Simulation summary

According to DFT (LDA), HfWB2 (hafnium tungsten boride) (Amm2, no. 38) has a density of states within about 0.2 eV of the Fermi level of 0.170 states/eV per atom and a mean Fermi velocity of 4.952 10⁵ m/s.

At the AM05 level, HfVO4 (Cmmm) (-1.5% biaxial strain in the (001) plane) shows a calculated band gap of 0.00 eV.